{"formula": "Mo2RuCo3", "sg": "R-3m", "xc": "PET-OMat-S (machine-learned potential)", "lowest optical phonon at the zone centre (negative if imaginary) [cm⁻¹]": -76.61}
{"formula": "Hf2FeCd", "sg": "P4/mmm", "xc": "PET-OMat-S (machine-learned potential)", "lowest optical phonon at the zone centre (negative if imaginary) [cm⁻¹]": 63.52}
{"formula": "LiIrSn2", "sg": "Cmcm", "xc": "PET-OMat-S (machine-learned potential)", "remark": "doubtful: it relaxed to a cell whose proportions differ from the given one's by over 8%", "lowest optical phonon at the zone centre (negative if imaginary) [cm⁻¹]": 71.48}
{"formula": "ScMgAg2Au3", "sg": "C2", "xc": "MACE-MPA-0 (machine-learned potential)", "lowest optical phonon at the zone centre (negative if imaginary) [cm⁻¹]": 12.61}
{"formula": "TaW6Co", "sg": "P4/mmm", "xc": "PBEsol", "lowest optical phonon at the zone centre (negative if imaginary) [cm⁻¹]": 110.3}
{"formula": "MnCo2In", "sg": "Fm-3m", "xc": "HSE06", "remark": "doubtful", "lowest optical phonon at the zone centre (negative if imaginary) [cm⁻¹]": 166.3}
{"formula": "Sr3SnH2", "sg": "Cmcm", "xc": "PBEsol", "lowest optical phonon at the zone centre (negative if imaginary) [cm⁻¹]": 31.51}
{"formula": "cubic Laves phase Au2Pb", "case": "(001) in-plane biaxial strain of -1.5%, no out-of-plane cell relaxation", "xc": "PET-OMat-S (machine-learned potential)", "lowest optical phonon at the zone centre (negative if imaginary) [cm⁻¹]": -26.36}